When a surface Hf atom (bonded to 6 O, and to N of the adsorbate; 0.8 Å below the adsorbate-free surface's top heavy atom) beside intact adsorbed SiH3(NiPr2) on bare monoclinic HfO2(-111) (coverage 0.76 per nm²) is calculated with PBEsol ΔSCF on r²SCAN+rVV10 geometries (remark: its lab check passed, but had no case like this; at best metastable, as a reacted form is lower; less sure for a transition metal in a compound), the core-level Hf 4f7/2 binding-energy shift (relative to the substrate's own line) is -0.05 eV.